Simulation summary

PBEsol on HSE06 geometries gives a titanium-on-zirconium substitution paired with an oxygen monovacancy (Ti(Zr)–V(O)) in monoclinic ZrO2 (charge -1, spin 1/2, on the O site with 3 Zr at a mean 2.09 Å, about C1 symmetry, nucleus: O with 3 Zr at 2.11 to 2.22 Å and 1 Ti at 2.22 Å, 2.22 Å from the atom with the most spin) a ¹⁷O A_iso of 0.89 MHz, an anisotropic part b of the ¹⁷O hyperfine interaction (A∥ = a_iso + 2b) of -2.73 MHz, an oxygen-17 quadrupole coupling constant (QCC) of -0.78 MHz and a Voronoi atomic spin population ρ of 0.025 electrons.

PBEsol on HSE06 geometries gives a hafnium-on-aluminum substitution paired with a nitrogen-on-oxygen substitution (Hf(Al)–N(O)) in sapphire (Al2O3) (charge -1, spin 1/2, about C1 symmetry, nucleus: O with 3 Al at 1.81 to 2.05 Å and 1 Hf at 2.21 Å, 2.21 Å from the atom with the most spin) a ¹⁷O A_iso of -24.8 MHz, an anisotropic part b of the ¹⁷O hyperfine interaction (A∥ = a_iso + 2b) of -3.18 MHz and a Voronoi atomic spin population ρ of 0.040 electrons.

PBEsol on HSE06 geometries gives a fluorine-on-oxygen substitution paired with a titanium-on-hafnium substitution (F(O)–Ti(Hf)) in baddeleyite-type HfO2 (charge -1, spin 1, on the O site with 3 Hf at a mean 2.08 Å, about C1 symmetry, nucleus: O with 3 Hf at 2.09 to 2.18 Å and 1 Ti at 2.21 Å, 2.21 Å from the atom with the most spin) a ¹⁷O A_iso of 2.77 MHz, an anisotropic part b of the ¹⁷O hyperfine interaction (A∥ = a_iso + 2b) of 0.84 MHz, an oxygen-17 quadrupole coupling constant (QCC) of -0.93 MHz and a Voronoi atomic spin population ρ of 0.038 electrons.

PBEsol on HSE06 geometries predicts that a carbon-on-oxygen substitution paired with a lanthanum-on-hafnium substitution (C(O)–La(Hf)) in ZrHfO4 (space group Pc, monoclinic) (polar orthorhombic phase, Hf and Zr in alternate (001) planes, charge 0, spin 1/2, on the O site with 2 Hf and 2 Zr at a mean 2.19 Å, about C1 symmetry, nucleus: O with 1 C at 1.40 Å, 1 Hf at 2.30 Å and 2 Zr at 2.30 Å, 1.4 Å from the atom with the most spin) (remark: this charge is never the stable one) has a ¹⁷O A_iso of -5.13 MHz, an anisotropic part b of the ¹⁷O hyperfine interaction (A∥ = a_iso + 2b) of -21.9 MHz, an oxygen-17 quadrupole coupling constant (QCC) of -6.40 MHz and a Voronoi atomic spin population ρ of 0.137 electrons.